## 4H-SiC (space group P6₃mc), nitrogen incorporated on the carbon sublattice neighboring a vacant silicon site, 4H polytype, charge 0, spin 3/2, on the hexagonal site of C and the quasi-cubic site of Si, about Cs symmetry
r2SCAN on HSE06 geometries results
remark: a state with opposed spins is lower; not HSE06's ground state
N↑ − N↓ summed over all C atoms: 2.81 electrons
N↑ − N↓ summed over all N atoms: 0.06 electrons
N↑ − N↓ summed over all Si atoms: 0.14 electrons